trigonal Au<sub>11</sub>Bi<sub>6</sub>ReSb<sub>12</sub>Te<sub>6</sub> (space group #147) by r2SCAN -> compression modulus 73 GPa
orthorhombic AlP (aluminium phosphide) (space group #55) by r2SCAN -> compression modulus 85 GPa; vs expt.: AlP (F-43m): bulk modulus = 95 GPa
hexagonal CuLaO<sub>2</sub> (space group #194) by PBEsol -> compression modulus 110 GPa; vs expt.: CuLaO2 (delafossite, rhombohedral, R-3m): bulk modulus = 154 GPa (powder, high-pressure XRD)
Ni2ZnGa (space group P4/mmm) by r2SCAN -> compression modulus 173 GPa
orthorhombic Ac<sub>3</sub>NSb<sub>2</sub> (space group #62) by r2SCAN -> compression modulus 46 GPa
triclinic CaNiO<sub>7</sub>P<sub>2</sub> (space group #2) by r2SCAN+U -> compression modulus 87 GPa
orthorhombic PtSnTe (space group #61) by r2SCAN -> compression modulus 101 GPa
TlBa2InO5 (space group Ima2) by r2SCAN -> compression modulus 97 GPa